Computed values

[HSE06 on r²SCAN geometries] a-InGaZnO (In:Ga:Zn = 3:1:1), O atom (bonded to 1 In and 2 Ga at 1.87 to 2.16 Å), melt-quench model no. 8, without defects (remark: such values missed their lab check; a learned potential made the glass): electric quadrupole coupling constant C_Q of the O-17 nucleus = 5.42 MHz